DFT results

Compound	Space group	Theory	Specific surface energy [J/m2]
MgBe2Te3(101)	Cc	DFT-r2SCAN	0.37